First-principles data

Calculations on orthorhombic In2Al2NP3 (space group Pmm2, no. 25) with DFT-HSE06 yield a calculated band gap of 0.87 eV.